SCAN+rVV10 run on monoclinic Bi2TeSeS in C2/m, monoclinic (remark: doubtful: it includes the strain energy of another functional's geometry) finished: mixing energy relative to Bi2Te2S and Bi2Se2S in the C2/m structure = 2.736 meV/atom